| Crystal | Case | Theory | Remark | Ea (from the adsorbed state) [eV] |
|---|---|---|---|---|
| hydroxylated α-cristobalite SiO2(101) (4.9 OH/nm², single silanols) | etch step (*CH2)(*O)2SiF + HF(g) + NH3(g) → (*CH2)(*O)SiF2 + *OH + NH3(g) (HF breaking the Si-O back bond, with NH3 as the proton's relay; CH2 in place of one of the site's O neighbours), simulation box with 1.63 nm² in-plane area | HSE06-D3(BJ)//r²SCAN+rVV10 with a CCSD(T) cluster correction | r2SCAN+rVV10 missed its lab check on barriers; a higher saddle may lie on the way; a proton is already shared or passed in the adsorbed state | 1.40 |